{"compound": "reaction between surface-bound AlF and H that leaves Al and HF adsorbed on the (0001) plane of ruthenium", "method": "rev-vdW-DF2", "remark": "this method missed its lab check; only an estimate, as no saddle converged; the top lies below the separated reactants or products", "activation energy relative to the separately adsorbed reactants [eV]": 2.41}